* Sc-substituted polar orthorhombic Hf0.5Zr0.5O2 with Sc on 6.25% of cation sites, having compensating vacancies on 1.56% and uncompensated vacancies on 3.12% of its O sites, stress-free, one Hf15Zr15Sc2O61 SQS, homogeneous ferroelectric reversal along the tetragonal-mediated path: r2SCAN+rVV10 mean travel of the anions relative to the cations 0.555 Å, effective charge of an anion over its travel -1.95 e
* wurtzite-structure Al0.83Sc0.17N with 2.08% of its cation sites occupied by Lu, zero external stress, single Al39Sc8LuN48 SQS cell, concerted ferroelectric switching via layered hexagonal geometry: r2SCAN+rVV10 mean travel of the anions relative to the cations 1.136 Å, effective charge of an anion over its travel -2.98 e
* Hf0.5Zr0.5O2 (polar orthorhombic, Pca2_1) co-doped with Al on 3.12% and Y on 3.12% of cation sites, with charge-compensating vacancies on 1.56% of the O sublattice, stress-free, one Hf15Zr15AlYO63 SQS, homogeneous ferroelectric reversal along the tetragonal-mediated path: r2SCAN+rVV10 mean travel of the anions relative to the cations 0.517 Å, effective charge of an anion over its travel -1.95 e
* polar orthorhombic (Pca21) Hf0.5Zr0.5O2 with Ge on 6.25% of the cation sites, (111)-oriented film at +1% epitaxial strain, biaxial, one Hf15Zr15Ge2O64 special quasirandom structure, uniform switching through the t-phase: r2SCAN+rVV10 (remark: the tetragonal structure is distorted) mean travel of the anions relative to the cations 0.458 Å, effective charge of an anion over its travel -1.92 e
* polar orthorhombic (Pca21) Hf0.5Zr0.5O2 with C on 3.12% of the cation sites, no applied stress, Zr16Hf15CO64 quasirandom supercell (one configuration), homogeneous reversal via polar-spacer layer interchange: r2SCAN+rVV10 mean travel of the anions relative to the cations 0.510 Å, effective charge of an anion over its travel -1.94 e
* wurtzite-type GaN with calcium substituted on 25% and hafnium on 25% of the cation sites, zero external stress, single Ga24Ca12Hf12N48 SQS cell, concerted ferroelectric switching via layered hexagonal geometry: r2SCAN+rVV10 mean travel of the anions relative to the cations 1.083 Å, effective charge of an anion over its travel -3.10 e
* polar orthorhombic (Pca21) HfO2 with Bi on 12.5% of the cation sites and compensating vacancies on 3.12% of the O sites, no applied stress, Hf28Bi4O62 quasirandom supercell (one configuration), homogeneous reversal via polar-spacer layer interchange: r2SCAN+rVV10 mean travel of the anions relative to the cations 0.484 Å, effective charge of an anion over its travel -1.90 e
* polar orthorhombic (Pca21) ZrO2 with Co on 6.25% of the cation sites and compensating vacancies on 3.12% of the O sites, stress-free, one Zr30Co2O62 SQS, homogeneous ferroelectric reversal along the tetragonal-mediated path: r2SCAN+rVV10 mean travel of the anions relative to the cations 0.497 Å, effective charge of an anion over its travel -1.97 e
* polar orthorhombic (Pca21) HfO2 with Co on 6.25% of the cation sites and compensating vacancies on 3.12% of the O sites, stress-free, one Hf30Co2O62 SQS, homogeneous ferroelectric reversal along the tetragonal-mediated path: r2SCAN+rVV10 mean travel of the anions relative to the cations 0.509 Å, effective charge of an anion over its travel -1.94 e
* polar orthorhombic (Pca21) HfO2 with Ti on 6.25% of the cation sites, (001) film at -3% biaxial strain, one quasi-random Hf30Ti2O64 cell, uniform polarization reversal with the polar and spacer layers swapping roles: r2SCAN+rVV10 mean travel of the anions relative to the cations 0.622 Å, effective charge of an anion over its travel -2.06 e
* orthorhombic Pca2_1 HfO2 doped with Sn on 6.25% of the cation sites, with uncompensated vacancies on 3.12% of the O sites, stress-free, one Hf30Sn2O62 SQS, homogeneous ferroelectric reversal along the tetragonal-mediated path: r2SCAN+rVV10 (remark: the tetragonal structure is distorted) mean travel of the anions relative to the cations 0.479 Å, effective charge of an anion over its travel -2.05 e
* wurtzite-structure AlN with 8.33% of its cation sites occupied by Lu, uniform switching path through layered-hexagonal, (0001) film, ε_biax = +2%, one quasirandom Al44Lu4N48 cell: r2SCAN+rVV10 mean travel of the anions relative to the cations 1.076 Å, effective charge of an anion over its travel -3.03 e
* polar orthorhombic (Pca21) ZrO2 with Si on 6.25% of the cation sites, (001)-oriented film at -2% epitaxial strain, biaxial, one Zr30Si2O64 special quasirandom structure, uniform switching through the t-phase: r2SCAN+rVV10 mean travel of the anions relative to the cations 0.516 Å, effective charge of an anion over its travel -2.01 e
* wurtzite-type AlN with magnesium substituted on 4.17% and vanadium on 2.08% of the cation sites, zero external stress, single Al45Mg2VN48 SQS cell, concerted ferroelectric switching via layered hexagonal geometry: r2SCAN+rVV10 mean travel of the anions relative to the cations 1.172 Å, effective charge of an anion over its travel -2.98 e
* ZrO2 (polar orthorhombic, No. 29) doped with La and Ta on 6.25% and 6.25% of the cation sites respectively, stress-free, one Zr28La2Ta2O64 SQS, homogeneous ferroelectric reversal, oxygen shifting across the cation planes via the Pbcm phase: r2SCAN+rVV10 mean travel of the anions relative to the cations 0.716 Å, effective charge of an anion over its travel -2.02 e
* Gd/F co-substituted polar orthorhombic HfO2, Gd at 3.12% of the cation sublattice and F at 1.56% of the anion sublattice, no applied stress, Hf31GdO63F quasirandom supercell (one configuration), homogeneous reversal via polar-spacer layer interchange: r2SCAN+rVV10 mean travel of the anions relative to the cations 0.569 Å, effective charge of an anion over its travel -1.93 e